## Tl$_{2}$HSBr (space group P2$_{1}$/m), (100) facet, 12.0 Å film
r2SCAN+rVV10+SOC results
IP: 5.20 eV

## AcGaF6 (space group R-3m), (11-20) surface, 10.7 Å film
r2SCAN+D4 results
IP: 9.42 eV

## Cs$_{2}$RbI$_{3}$ (space group Immm), (100) facet, 5.3 Å film
HSE06 results
IP: 6.03 eV

## Ba$_{2}$MgH$_{6}$ (space group Fm$\bar{3}$m), (111) facet, 9.2 Å film
TASK results
IP: 4.04 eV

## NaTaN2 (space group I-42d), (110) surface, 3.8 Å film
HISS results
IP: 4.83 eV

## PtSe$_{2}$ (space group R$\bar{3}$m), two-dimensional (2D) nanosheet, 2 layers
HSE12s results
IP: 5.77 eV

## GeSi2 (space group P21/m), (100) surface, 11.0 Å film, hydrogen-capped
GGA-PBEsol results
IP: 4.80 eV

## Zr$_{3}$SSe$_{5}$ (space group P31m), two-dimensional (2D) nanosheet, 2 layers
r2SCAN+rVV10 results
IP: 6.08 eV

## Ba$_{3}$RhC$_{3}$N$_{3}$ (space group P6$_{3}$/m), (0001) facet, 5.7 Å film
HISS results
IP: 1.92 eV

## BaAlSiF (space group P4/nmm), (100) surface, 12.6 Å film
r2SCAN+SOC results
IP: 3.23 eV

## ZnSeF (space group C2), (100) facet, 13.6 Å film
r2SCAN+D3(BJ)-ATM results
IP: 5.88 eV

## CsSrBiBr$_{6}$ (space group P312), (11$\bar{2}$0) facet, 15.3 Å film
r²SCAN results
IP: 6.91 eV

## Ag2SiAs2 (space group I-42d), (110) surface, 7.2 Å film
GGA-PBEsol results
IP: 4.95 eV

## CsSnBi (space group P6$_{3}$mc), (10$\bar{1}$0) facet, 4.0 Å film
GGA-PBEsol results
IP: 3.91 eV

## CdHg$_{4}$STe$_{4}$ (space group Imm2), (010) facet, 11.3 Å film
r²SCAN results
IP: 5.12 eV

## SrBiO2Cl (space group P21/m), (010) surface, 8.4 Å film
HSEsol results
IP: 6.30 eV